DFT results

Compound & Symmetry & Case & Functional & Result \\
\hline
Si5C3Ge2 & Imm2 & +1% biaxial strain in the (001) plane & DFT-r2SCAN & DOS near E$_{F}$ (about ±0.2 eV) 0.099 states/eV per atom; strain energy E$_{s}$ 1.921 meV per atom; half-trace of the in-plane stress tensor (compression negative) 2.149 GPa \\
Pd$_{2}$GeSi & Pmn2$_{1}$, orthorhombic & +1.5% uniaxial strain along [001], other dimensions held & DFT-r2SCAN & DOS near E$_{F}$ (about ±0.2 eV) 0.247 states/eV per atom \\